{"compound": "VB2F8", "space_group": "C2/m, No. 12", "method": "r2SCAN+D3(BJ)", "a [angstrom]": 9.452, "lattice constant b [angstrom]": 5.882, "c lattice constant [angstrom]": 4.794}
{"compound": "ruthenium tetracarbonyl", "space_group": "Ibam, No. 72", "system": "B replacing C (BC) (site 1 of 2), site fraction 1/16", "method": "EV93", "remark": "doubtful: the moment doesn't fit the electron count, so bands are partly filled on this k-mesh", "total spin magnetic moment of the cell [μB]": 0.580, "maximum atom-resolved spin moment [μB]": 0.017}
{"compound": "ZrPdAg", "space_group": "P63/mmc, No. 194", "method": "r2SCAN+D3(BJ)+SOC", "density of electronic states g(E) within roughly 0.2 eV on either side of the Fermi level [states/eV per atom]": 0.666}
{"compound": "Li2Ba2ZrS5", "space_group": "C2/m", "method": "GGA-PBEsol", "mh* (harmonic average over directions) [mₑ]": 0.609, "arithmetic mean of the Voigt and Reuss shear moduli [GPa]": 26.38, "VRH-averaged elastic modulus E [GPa]": 66.32, "Poisson's ratio from the Hill-averaged bulk and shear moduli": 0.257, "longitudinal sound velocity vl (polycrystalline) [km s⁻¹]": 4.500}
{"compound": "Zr3AlO", "space_group": "Cmcm, No. 63", "system": "neutral vacancy on the O sublattice (VO), 30-atom supercell", "method": "GGA-PBEsol", "density of electronic states g(E) within roughly 0.4 eV on either side of the Fermi level [states/eV per atom]": 0.718}
{"compound": "CsCl-type CoSi", "space_group": "Pm-3m", "system": "Zn substituting for Co, 1 in 16", "method": "DFT-LDA", "remark": "doubtful", "substitution energy [eV]": 2.7}
{"compound": "Ag5Cu", "system": "(010)-cut slab, ~8 Å slab cut parallel to {11-20} of the hexagonal parent structure, with Zn occupying the outermost Ag sites", "method": "GGA-PBEsol", "average distance from each atom to its closest neighbor [angstrom]": 2.583, "thickness between the outermost atoms [angstrom]": 6.736, "separation between a replacement atom and the closest atom in the rest of the thin film [angstrom]": 2.504}
{"compound": "Cu2MnSiS4", "space_group": "I-42m, No. 121", "system": "neutral vacancy on the Mn sublattice (VMn), 32-atom supercell, referenced to the pure elements", "method": "GGA-PBEsol", "formation energy [eV]": 1.3}
{"compound": "CaPtGe", "space_group": "P31m, No. 157", "system": "neutral Pt interstitial (Pt_i), 27-atom supercell", "method": "optB88-vdW", "density of electronic states g(E) within roughly 0.4 eV on either side of the Fermi level [states/eV per atom]": 0.370}
{"compound": "(11-20)-oriented MgHfAs2 surface", "space_group": "R-3m, No. 166", "system": "film thickness 7.6 Å", "method": "r2SCAN meta-GGA", "surface formation energy [J m-2]": 1.1}
{"compound": "(100)-oriented InGa2P3 surface", "space_group": "C2/m, No. 12", "system": "film thickness 17.9 Å", "method": "r2SCAN meta-GGA", "surface formation energy [J m-2]": 0.9}
{"compound": "Ca2Cu3", "system": "(10-10)-cut slab, ca. 11 Å thick, outermost calcium exchanged for europium", "method": "r2SCAN meta-GGA", "magnetic moment per atom [μ_B/atom]": 1.0}
{"compound": "Bi2S3O12", "space_group": "C2/c, No. 15", "system": "P replacing O (PO) (site 3 of 6), site fraction 1/24", "method": "r2SCAN+rVV10", "total spin magnetic moment of the cell [μB]": 1, "maximum atom-resolved spin moment [μB]": 0.419}
{"compound": "Sc2Zn2O5", "space_group": "R3m, No. 160", "system": "Hf replacing Sc (HfSc) (5-fold site), site fraction 1/8", "method": "HSE06 hybrid DFT", "calculated largest gap near EF [eV]": 3.895, "calculated occupied-unoccupied gap [eV]": 0.000}
{"compound": "Cs2CdGeTe4", "space_group": "I-42m", "method": "WC", "calculated energy band gap [eV]": 0.8}
{"compound": "boron monoselenide", "space_group": "Fmm2, No. 42", "system": "nanosheet, thickness of 2 layers", "method": "r2SCAN+D3(BJ)", "cleaving energy [J m-2]": 0.3}
{"compound": "Al6P2As3Sb", "space_group": "Pm", "system": "S substituting for P (site 2 of 2), 1 in 8", "method": "HSE06 hybrid DFT", "substitution energy [eV]": 0.6}
{"compound": "Ti3VMo4Pd4", "space_group": "I4mm", "method": "SevenNet-0 (machine-learned potential)", "formation energy from the elements [eV/atom]": -0.4}
{"compound": "Y4NiPd2PtAs4", "space_group": "Pm, No. 6", "method": "r2SCAN meta-GGA", "density of electronic states g(E) within roughly 0.4 eV on either side of the Fermi level [states/eV per atom]": 0.325, "E_mix (ref. Y2NiPdAs2 and Y2PdPtAs2, both Pmc21) [meV atom⁻¹]": 5.884}
{"compound": "Sr2IrPtGa4", "space_group": "Pm, No. 6", "method": "r2SCAN meta-GGA", "a [angstrom]": 4.159, "lattice constant b [angstrom]": 7.369, "c lattice constant [angstrom]": 6.001, "crystal density [g/cm3]": 8.094, "average distance from each atom to its closest neighbor [angstrom]": 2.692, "average distance from Pt to its 6 nearest neighbors [angstrom]": 2.594}
{"compound": "Cs2InCrI5Cl", "space_group": "I4mm", "method": "r2SCAN meta-GGA", "remark": "not the ground state", "mh* (harmonic average over directions) [mₑ]": 0.167, "maximum atom-resolved spin moment [μB]": 3.064}
{"compound": "fluorite-type barium difluoride", "system": "neutral Ba interstitial (Ba_i), 24-atom supercell", "method": "DSH", "calculated largest gap near EF [eV]": 9.192, "calculated occupied-unoccupied gap [eV]": 2.711, "experimental value": "undoped BaF2 (Fm-3m): band gap 10.6 eV"}
{"compound": "VPtSe4", "system": "P substituting for Se (site 3 of 4) in a sheet, 12.5% P", "method": "HSE06 hybrid DFT", "E_vac − E_CBM [eV]": 4.7}
{"compound": "MgCrGaS4", "space_group": "Imma, No. 74", "system": "neutral vacancy on the Cr sublattice (VCr), 28-atom supercell, referenced to the pure elements", "method": "GGA-PBEsol", "formation energy [eV]": 4.9}